Computed values

We ran r2SCAN on RuV2TiP4 (P2_12_12) and found that its formation energy per atom is -0.89 eV atom⁻¹.